Computed values

## BeZr2P2 (No. 194), spin-orbit: if heavy
r²SCAN results
resistivity at 300 K of a square wire 8 nm wide in r2SCAN, with any correction for spin-orbit coupling: 45.2 μΩ cm

## thulium dihydride (No. 225)
PBEsol results
bulk modulus: 96 GPa

## Tc2MoSi (No. 123), (1 0 0) surface plane
PBEsol results
surface energy: 2.5 J/m²

## CdPdAs (No. 139), (1 1 4) surface plane
r²SCAN results
surface energy: 0.7 J/m²